Calculated properties

Formula	Space group	System	Theory	Remark	Result
wurtzite AlN	P63mc	Hf on Al's site next to Li on Al's site, charge -1, atom: N with 2 Al at 1.83 Å, 1 Hf at 1.96 Å and 1 Li at 2.08 Å, 2.0 Å from the defect	HSE06 ΔSCF on r²SCAN geometries	such values missed their lab check	N 1s binding energy shift with respect to the pristine bulk -1.25 eV
HfSiO4	I41/amd	P on Si's site next to interstitial H, charge 0, atom: Hf with 8 O at 2.10 to 2.29 Å, 3.1 Å from the defect	HSE06 ΔSCF on r²SCAN geometries	such values missed their lab check, which had only other elements; the frozen core may make Hf's shifts 10 to 20% too large	Hf 4f binding energy shift with respect to the pristine bulk -0.28 eV
zinc-blende GaAs	F-43m	Pt on Ga's site, charge 0, spin 3/2, about Td symmetry, nucleus: As with 4 Ga at 2.45 to 2.46 Å, 6.18 Å from the atom with the most spin, mean of 12 alike	PBEsol on HSE06 geometries	the ground state is unsure	CQ(⁷⁵As) 5.74 MHz; Voronoi atomic spin population ρ 0.033 electrons
amorphous indium gallium oxide with an atomic In:Ga ratio of 2:1	-	In atom (bonded to 5 O at 2.02 to 2.30 Å), defect-free, melt-quenched sample 4	HSE06 on r²SCAN geometries	such values missed their lab check, which had only other elements; a learned potential made the glass	¹¹⁵In C_Q -362 MHz
TS of the protolysis SiH₂IN(CH₃)₂(g) + HI(g) → SiHI₂N(CH₃)₂(g) + H₂(g)	-	singlet PES	ωB97X-D3(BJ)	-	modulus of the imaginary frequency ω‡ 516 1/cm; Si–H bond length (additional bond between the reactants) 1.85 Å; Mayer bond order for the additional inter-reactant Si-H bond 0.21; Hirshfeld charge of the first reactant fragment 0.26 e
F-terminated Si(100)-(2×1) (one F per dimer atom)	-	etch step F2(g) → F (on a further Si) + F (on the site's own Sn and its neighbour Si), with the surface's Sn-Si parted (the first reaction of F2 near the Sn-Si back bond of (*Si)2(*SiF)SnF; Sn in place of the reacting Si atom), lateral cell size: 1.18 nm²	r²SCAN+rVV10	-	ΔZPE_ads (before reaction) 0.03 eV; zero-point term in the energy of reaction, referenced to the separated reactants 0.06 eV
formation of 2 NH₂* from N₂H₄* on Mo(321) at a precoverage of 12.6 NH nm⁻²	-	periodic surface cell of 1.11 square nanometres	harmonic transition-state theory on r²SCAN+rVV10//rev-vdW-DF2	the same calculation in rev-vdW-DF2 missed its lab check on clean surfaces' barriers; the barrier may be too high, as the path starts above the reactants' lowest state	log10(k1/s⁻¹), forward step, T = 200 °C 6.8; log10(k1/s⁻¹), forward step, T = 300 °C 7.8; log10(k1/s⁻¹), forward step, T = 400 °C 8.5; log10 of the site-normalized backward rate constant in s⁻¹ at unit coverages, 300 °C -29.5
uncoated W₂N(001) in the tetragonal β-Mo₂N structure type	-	ordered monolayer of the thiol C18H38S (R-SH → RS* + ½ H2, R = octadecyl), 3.64 molecules/nm², 2 per cell	rev-vdW-DF2	this kind of calculation missed its lab check; such tilts were far too large	average tail tilt angle from the surface normal 52 degrees
amorphous GeS2	-	one Xe atom	PBE0-D3(BJ) on r²SCAN+rVV10 geometries	not checked against measurements; a learned potential made the glass	solution energy at the most stable site (relative to the free gas, negative if bound, median of 5 cells) -0.28 eV
NbAl₃	I4/mmm	vacancy-mediated bismuth diffusion, on the Al sublattice, in a pair with one Al vacancy	optB86b-vdW on r²SCAN geometries	not checked against measurements	solute–vacancy binding energy (positive = attractive) 0.83 eV
surface-fluorinated bixbyite Y₂O₃(111) (3.1 F_br/nm²)	-	C atom (in CHO2; bonded to H and 2 O) of reacted HCOOH (split into CHO2 (on Y) and H (on O)), at a coverage of 0.52/nm²	r²SCAN ΔSCF on r²SCAN+rVV10 geometries	its lab check passed, but had no case like this; other products may be lower; less sure, as electrons probably drifted into a level that the hole pulls down	EB(C 1s) (adsorbate-free surface E_vac = 0, calibrated to one experimental line) 293.45 eV
amorphous indium gallium oxide with an atomic In:Ga ratio of 3:1	-	O atom (bonded to 4 In; 3.38 Å from the defect) at an O vacancy holding one H (charge +1; as H on metal; the missing O was bonded to 3 In and 1 Ga; nearest metals Ga at 1.8 Å, In at 2.2 Å, In at 2.3 Å, In at 2.8 Å and Ga at 3.4 Å)	r²SCAN	such values missed their lab check; a learned potential made the glass	NQCC C_Q for ¹⁷O -2.37 MHz; EFG tensor asymmetry 0.72
bare Pt(111)	-	one impact of a neutral 4 eV Xe atom, incident at 45° from the normal, on a line that passes 1.61 Å from Pt at the top and 0.84 Å from Pt at the top, slab at 0 K, depths below the host's highest atom, negative above it	r²SCAN molecular dynamics	one trajectory, not a mean	distance from the projectile to the nearest atom at 1.3 fs 4.47 Å; distance from the projectile to the nearest atom at 27.2 fs 4.12 Å; distance from the projectile to the nearest atom at 53.7 fs 3.63 Å; distance from the projectile to the nearest atom at 80.1 fs 3.05 Å; distance from the projectile to the nearest atom at 107.1 fs 2.53 Å; distance from the projectile to the nearest atom at 130.4 fs 2.28 Å
SiH₃N(CH₃)₂* → N(CH₃)₂* + SiH₃* on HfSi(210) (Si-term., b < c < a)	-	-	optB88-vdW//rev-vdW-DF2	the same calculation in rev-vdW-DF2 missed its lab check	Ea from the adsorbed reactant 0.63 eV; Ea,app (from the gas-phase reactant) -1.13 eV
CHCC* dissociation to CCC* + H* on the RuAl(110) surface exposing both Al and Ru	-	-	optB88-vdW//rev-vdW-DF2	the same calculation in rev-vdW-DF2 missed its lab check	Ea from the adsorbed reactant 0.98 eV
m-ZrO₂	-	(Nb_Zr + Hᵢ) complex, charge +1, spin 1/2, about C1 symmetry, nucleus: Zr with 7 O at 2.05 to 2.26 Å, 3.54 Å from the atom with the most spin	DD-PBE0 on HSE06 geometries	hardly checked against measurements for such a metal; the isotropic part is numerically unsure by about 3 MHz; the isotropic part lacks core polarization	isotropic ⁹¹Zr HFCC -6.65 MHz
C	Fd-3m	Mg on C's site next to S on C's site, charge -2, atom: S with 4 C at 1.75 to 1.94 Å and 1 Mg at 2.18 Å, part of the defect	r²SCAN ΔSCF	such values missed their lab check, which had only other elements; one k-point can split like atoms by about 0.3 eV	S 2p core-level binding energy shift relative to substitutional S on the C site in charge state +2 -7.36 eV; initial-state term of ΔEB(S 2p) (reference: S on the C site, defect charge +2) -7.33 eV; core-hole screening contribution to the S 2p binding-energy shift with respect to substitutional S_C with charge +2 -0.03 eV
initially unpassivated tungsten (110) surface with iodine adsorbed to an areal density of 10.6 atoms/nm²	-	reaction I(g) → I(surface), in-plane supercell area: 0.85 nm2	RPBE//r²SCAN+rVV10	r2SCAN+rVV10 missed its lab check; a rebuilt layer, which a real surface needn't reach	mean reaction energy between zero coverage and this coverage -1.71 eV
substrate-free ZrO₂ film with a thickness of 6 cation layers, cut parallel to the (010) plane of the polar Pca21 crystal	-	polar axis c, unpassivated 2×1 cell, 1 Si replacing Zr in a 54 Å² cell, dopants in the surface layer of cations	r²SCAN+rVV10	this method missed its lab check	segregation energy relative to the film center (negative = favorable) -0.907 eV per Si
NiSi₂	Fm-3m	Nbᵢ migration	r²SCAN	-	Bader charge of Nb in the lowest-energy configuration 0.72 e; magnetic moment of Nb in the lowest-energy state 0 μ_B; relaxation volume Ω_rel of the lowest-energy state 17.7 Å^3; shortest Nb-Si distance in the lowest-energy state 2.50 Å; shortest Nb-Ni distance in the lowest-energy state 2.80 Å
N on O's site with added H near the interface of amorphous SiO2 on amorphous InGaZnO4	-	3.0 Å into the amorphous InGaZnO4 from interface 1	HSE	one site in one model; includes a wider rearrangement of the stack; an unsure charge correction; its depth differs with its charge; the passivant doesn't stay bonded at the defect; not checked against measurements	H binding energy at fixed charge state q = +3 (free-atom reference, positive = bound) 2.76 eV
amorphous In-Zn oxide (In:Zn = 5:1)	-	O atom (neighbours Zn at 1.88 Å (which has 4 O), In at 2.02 Å (5 O), In at 2.08 Å (6 O); 3.49 Å from the defect) at an O vacancy (charge +2; the missing O was bonded to 4 In; nearest metals In at 2.3 Å, In at 2.7 Å, In at 2.7 Å, In at 2.9 Å and In at 3.5 Å), 1 eV broadening, energy scale calibrated to ZnO's measured peak	r²SCAN with a full core hole	such values missed their lab check; a learned potential made the glass; includes a lasting rearrangement of the glass	E_peak (O K-edge XAS, peak 5 of 5) 546.9 eV
amorphous In-Ga-Zn oxide (In:Ga:Zn = 3:2:1)	-	O atom (bonded to 2 In and 1 Ga at 1.87 to 2.37 Å), defect-free, quenched sample 6	HSE06 on r²SCAN geometries	such values missed their lab check; a learned potential made the glass	NQCC C_Q for ¹⁷O 4.35 MHz
Q³ α-cristobalite SiO₂(101) surface (4.9 SiOH nm⁻²)	-	band of the Si-O stretch of O bonded to Hf and Si (mixed with the Hf-O stretch of O bonded to Hf and Si; motion of the slab's own bonds; one mode per cell) at the reacting site after the step O-HfCl3* + HCOOH → O-HfCl2(O2CH)* + HCl (earlier: HfCl4 binds at O-H and loses Cl as HCl), slab model with a cell area of 1.6 nm²	GGA-PBEsol	not checked against measurements; another conformer than in r2SCAN+rVV10; the product may have lower forms	IR intensity per cell with the field normal to the surface 360 km/mol